Computed values

Compound	Space group	Case	Theory	Transverse speed of sound in a polycrystal [km/s]	Elastic Debye temperature [K]
ordered Nb₀.₅Ta₀.₅Mo	No. 65	-	DFT (PBEsol)	2.631	347.1
CsRb3Br4	Pm-3m	-	PET-OMAD-S (machine-learned potential)	1.374	131.4
barium nitride hydride	No. 166	biaxially strained by +0.5% in the (0001) plane	DFT (PBEsol)	2.030	234.8
Ga₂AlBN₄	No. 111	biaxially strained by +2.25% in the (001) plane	DFT (PBEsol)	5.237	807.4